Q: What does SevenNet-0 (machine-learned potential) give for Al2YLaO6 (I-42m, tetragonal) (under uniaxial strain of +2.4% in the [110] direction)?
A: The average volume per atom is 10.9 Å3/atom.

Q: What does r²SCAN give for Ni2Rb3KO4 (Amm2, orthorhombic) ((001) in-plane biaxial strain of -1.2%)?
A: The net magnetization is 0.40 μB/atom.